Computed values

## N2H4 on C6H6-precovered Mo(110) (1.1 C6H6/nm²), 1.75 nm² cell
rev-vdW-DF2 results
nearest-neighbour N_ads–Mo_surf distance: 2.29 angstrom
d_N–H of the adsorbed species: 1.03 angstrom
intramolecular N–N bond length of the adsorbed species: 1.47 angstrom